| compound | space group | case | method | remark | result |
|---|---|---|---|---|---|
| Li$_3$Mg$_2$ | P$\bar{1}$, No. 2 | V$_{Mg}^{×}$, 35-atom simulation cell | PBE | - | mean outward relaxation of the nearest neighbours around the defect -0.079 Å; max. displacement of host atoms 0.620 Å |
| Ge$_4$SnSiN$_8$ | R3m, No. 160 | - | PBEsol | - | mass per unit volume 6.383 g/cm3; nearest-neighbor distance averaged over all atoms 1.901 Å; unit-cell edge length a 5.852 Å; length of lattice vector c 14.46 Å; avg. distance from Si to its 4 NNs 1.826 Å; avg. distance from Sn to its 4 NNs 2.101 Å |
| MoB$_4$ | Immm, No. 71 | (110)-oriented surface, film thickness 15.2 Å | revPBE | - | calculated energy band gap 0.00 eV |
| PbSn3O4 | Amm2 | - | LAK | doubtful: it includes the strain energy of another functional's geometry | E$_f$ -1.47 eV/atom |